{"formula": "YSc4(110)", "sg": "No. 139", "case": "9.3 Å thin film", "xc": "rMS-RPBEl", "remark": "doubtful: it includes the strain energy of another functional's geometry", "surface energy per unit area [J m-2]": 1.1}
{"formula": "Hf2Mn3Fe(10-10)", "sg": "No. 194", "case": "4.2 Å thin film", "xc": "r2SCAN", "net magnetic moment μ [μ_B/atom]": 2.0}
{"formula": "La2Pd2Cu", "sg": "No. 71", "case": "neutral vacant lanthanum site (Va_La), 40-atom supercell", "xc": "r2SCAN+SOC", "N(E) within ~0.4 eV of EF [states/eV per atom]": 0.697}
{"formula": "ordered In0.25Ga0.75P0.5Sb0.5", "sg": "No. 5", "xc": "MS2", "hole eff. mass (directional harmonic avg.) [mₑ]": 0.139}
{"formula": "SrB2MnO6", "sg": "R-3", "case": "neutral Sr vacancy, 40-atom cell", "xc": "PBEsol", "net μ_spin per cell [μB]": 10, "largest atomic spin magnetic moment [μB]": 2.505}
{"formula": "ordered Hf0.25Zr0.5Ti0.25N(11-20)", "sg": "No. 187", "case": "4.6 Å thin film", "xc": "PBEsol", "electron work function [eV]": 3.6}
{"formula": "AgAuS2", "sg": "No. 12", "case": "neutral silver interstitial (Ag_i), 36-atom supercell", "xc": "HSE06", "theoretical maximum bandgap in the neighbourhood of the Fermi energy [eV]": 0.486, "theoretical HOMO-LUMO gap [eV]": 0.000}
{"formula": "Sr8BiSb5", "sg": "I-4", "case": "neutral Sb vacancy (site 2 of 2), 28-atom cell, from the pure elements", "xc": "vdW-DF3-opt1", "remark": "doubtful: it includes the strain energy of another functional's geometry", "energy of formation [eV]": 0.9}
{"formula": "Hf2Ti2VN5", "sg": "R-3m", "case": "neutral N vacancy (next to 3 Ti and 3 V), 40-atom cell", "xc": "HSE06", "N(E) within ~0.4 eV of EF [states/eV per atom]": 0.333}
{"formula": "MgY2S3(001)", "sg": "No. 139", "case": "8.2 Å thin film", "xc": "HSE06", "N(E) within ~0.2 eV of EF [states/eV per atom]": 0.458}
{"formula": "TiPd4Au3", "sg": "No. 12", "case": "copper-on-gold substitution (Cu_Au) (next to 4 Au and 8 Pd), 1/12 substitution", "xc": "PBEsol", "substitutional energy [eV]": 0.1}
{"formula": "AgAt(110)", "sg": "No. 216", "case": "11.7 Å thin film", "xc": "optB86b-vdW", "remark": "doubtful: it includes the strain energy of another functional's geometry", "surface energy per unit area [J m-2]": 0.2}